Ca on Al's site next to Li on Al's site in wurtzite AlN (P63mc) (charge 0, spin 1/2, about C1 symmetry, nucleus: Al with 4 N at 1.84 to 1.96 Å, 2.79 Å from the atom with the most spin) was studied in HSE06 (remark: the isotropic part lacks core polarization), where its aluminum-27 A-tensor principal value closest to zero equals -2.23 MHz, its intermediate-magnitude principal value of the ²⁷Al hyperfine tensor equals -8.02 MHz and its principal ²⁷Al hyperfine coupling of largest magnitude equals -8.59 MHz.